Simulation summary

formula & case & functional & remark & isotropic part of the ²⁹Si hyperfine tensor [MHz] & anisotropic ²⁹Si hyperfine constant b (A∥ = a + 2b) [MHz] \\
\hline
4H-SiC & silicon-site titanium complexed with carbon-site oxygen, 4H polytype, charge -1, spin 1/2, on the hexagonal site of C and the quasi-cubic site of Si, about Cs symmetry, nucleus: Si with 4 C at 1.85 to 1.89 Å, 2.93 Å from the atom with the most spin, mean of 2 alike & PBEsol on HSE06 geometries & the isotropic part lacks core polarization & -24.8 & -0.60 \\
Si-I & substitutional zinc dopant complexed with a substitutional bismuth dopant, charge 0, spin 1/2, about Cs symmetry, nucleus: Si with 4 Si at 2.36 Å, 3.75 Å from the atom with the most spin, mean of 2 alike & HSE & probably depends on the cell's size; the isotropic part lacks core polarization & -9.78 & -4.44 \\